{"compound": "Nb4GeC2Sb", "space_group": "P-6m2", "system": "neutral missing carbon atom (v_C), 32 atoms per supercell", "method": "HSE03", "N(E) within ~0.4 eV of EF [states/eV per atom]": 0.377}
{"compound": "KBiS2 (potassium bismuth sulfide)", "space_group": "P-3m1", "system": "(10-10)-oriented surface, film 10.5 angstroms in thickness", "method": "hybrid DFT (HSE06)", "average nearest-neighbor distance [Å]": 2.799, "z_max − z_min of the slab's atomic positions [Å]": 8.826, "shortest nearest-neighbor distance [Å]": 2.592}
{"compound": "V2Fe", "space_group": "P-3m1", "system": "(11-20)-oriented surface, film 8.1 angstroms in thickness", "method": "HISS", "N(E) within ~0.2 eV of EF [states/eV per atom]": 0.446}
{"compound": "CaMgP2Se6", "space_group": "R3", "system": "freestanding sheet, layer number N = 1", "method": "rVV10", "calculated energy gap [eV]": 2.0}
{"compound": "BeHgZnTe3", "space_group": "Imm2", "system": "(010) surface, 6.4 Å film", "method": "DFT (PBEsol)", "calculated energy gap [eV]": 0.9}
{"compound": "PdAu3Al", "space_group": "C2/m", "system": "neutral Au interstitial, 30-atom cell, from the pure elements", "method": "r²SCAN+SOC", "remark": "doubtful: it includes the strain energy of another functional's geometry", "defect formation enthalpy ΔHf [eV]": 2.3}
{"compound": "Rh3CuAl4", "space_group": "Pmmm", "method": "hybrid DFT (HSE06)", "N(E) within ~0.4 eV of EF [states/eV per atom]": 0.292}
{"compound": "Ta2CrFe3", "space_group": "R-3m", "method": "rMS-RPBEl", "N(E) within ~0.4 eV of EF [states/eV per atom]": 1.106, "spin polarization near EF [%]": 12.32, "largest atomic spin magnetic moment [Bohr magnetons]": 1.777}